crystal, space group, system, functional, ⟨d(C–C)⟩ over 2 C neighbors of the defect C [Å]
carbon (C), "Fd-3m, no. 227", "C–Mg defect pair (C_i–Mg_C), -1 charge state, slightly distorted from Cs to C1 symmetry", HSE06 at r2SCAN's lattice, 1.532